PBEsol predicts that the (101) face of tetragonal AlNaH$_4$ (9.0 Å film) has a conduction band minimum below the vacuum level of 1.17 eV.
HSE06 gives the (010) surface of Ca3Cu2O5 (Immm) (5.7 Å film) (remark: doubtful: this k-mesh is coarse for a metal) a conduction band minimum below the vacuum level of 3.45 eV.
SOGGA predicts that a nanosheet of Sn$_2$ZrSe$_6$ (No. 162) (1 layer) has a conduction band minimum below the vacuum level of 5.73 eV.
WC gives the (010) face of Sc$_2$S$_3$ (No. 15) (5.4 Å film) a conduction band minimum below the vacuum level of 3.77 eV.
LDA predicts that the (010) face of Y$_2$Ba$_2$O$_5$ (No. 12) (6.4 Å film) has a conduction band minimum below the vacuum level of 0.82 eV.
HSE06 predicts that a nanosheet of MoTe$_2$ has a conduction band minimum below the vacuum level of 3.78 eV.
HSE06 predicts that the (11$\bar{2}$0) face of HgNaRbF$_6$ (No. 149) (8.8 Å film) has a conduction band minimum below the vacuum level of 7.95 eV.
r2SCAN+rVV10 predicts that the (100) face of Co$_2$Ge$_3$O$_8$ (No. 12) (9.5 Å film) (remark: doubtful: the cells may be in different spin or electronic states, so their differences needn't come from the stated change) has a conduction band minimum below the vacuum level of 3.96 eV.
HSE06 gives the (100) face of AlSb (No. 136) (11.2 Å film) a conduction band minimum below the vacuum level of 4.62 eV. Experiment gives AlSb (zincblende, F-43m) an electron affinity of 3.65 eV.
HSE06 gives the (100) surface of GdOCl (P4/nmm) (7.8 Å film) a conduction band minimum below the vacuum level of 1.33 eV.
r2SCAN+D3(BJ) predicts that a nanosheet of ordered HfSSe$_{0.5}$Te$_{0.5}$ (No. 6) (1 layer) has a conduction band minimum below the vacuum level of 5.04 eV.
r2SCAN predicts that the (110) face of SnAuCa$_4$N$_2$ (No. 38) (5.7 Å film) has a conduction band minimum below the vacuum level of 2.38 eV.
HSE06 gives the (101) face of Sr$_2$SbBr (No. 141) (17.5 Å film) a conduction band minimum below the vacuum level of 1.51 eV.
PBEsol predicts that the (110) surface of Ag2GeS2Se (Cmc21) (12.0 Å film) has a conduction band minimum below the vacuum level of 4.61 eV.
PBEsol predicts that the (10$\bar{1}$0) face of RuPdF$_6$ (No. 148) (5.8 Å film) has a conduction band minimum below the vacuum level of 6.93 eV.
PBEsol predicts that the (100) face of CoLaN$_3$ (No. 2) (12.1 Å film) has a conduction band minimum below the vacuum level of 2.53 eV.